Computed values

According to PBEsol, the (101) surface of YAg₈ in #139 (7.6 Å thick film) has an electron work function of 4.10 eV.